First-principles data

Q: What does PET-MAD-S 1.6 (machine-learned potential) give for Mg₄SnN₄ [P-43m]?
A: The E_f is -0.45 eV atom⁻¹.

Task: estimate the DFT (PBEsol) result for YLuF₆ [P2/m].
Answer: E_f -4.05 eV atom⁻¹

Q: What does LAK give for ZrMoN₂ [P-3m1] (remark: doubtful: it includes the strain energy of another functional's geometry)?
A: The E_f is -0.82 eV atom⁻¹.

Q: What does DFT (PBE) give for Sc₂InAlN₄ [R3m] (remark: doubtful: it includes the strain energy of another functional's geometry)?
A: The E_f is -1.14 eV atom⁻¹.

Task: estimate the DFT (PBE) result for Sc₂Ru₃Ni₃C₂ [P-4m2].
Answer: E_f -0.30 eV atom⁻¹

Task: estimate the SevenNet-0 (machine-learned potential) result for Fe₂Co₅Cu₃ [P3m1].
Answer: E_f 0.07 eV atom⁻¹

Q: What does PBE+D3(BJ) give for HfTaSSe₃ [P3m1]?
A: The E_f is -1.14 eV atom⁻¹.

Task: estimate the DFT (PBE) result for SiC [P-6m2] (remark: doubtful: it includes the strain energy of another functional's geometry).
Answer: E_f 1.04 eV atom⁻¹
As measured, SiC (phase not stated) has a formation enthalpy of -65.3 kJ/mol (298 K).

Q: What does DFT-LDA give for Cu2CdPbSe4 [P4mm] (remark: doubtful: it includes the strain energy of another functional's geometry)?
A: The E_f is 0.01 eV atom⁻¹.

Q: What does r2SCAN meta-GGA give for WGeO₄ [R-3m] (remark: doubtful: two programs disagree under PBEsol)?
A: The E_f is -1.72 eV atom⁻¹.

Task: estimate the DFT (PBEsol) result for NaAuC₂N₂ [R-3].
Answer: E_f -0.01 eV atom⁻¹

Q: What does r2SCAN meta-GGA give for KAlZr2O6 [Fm-3m]?
A: The E_f is -2.45 eV atom⁻¹.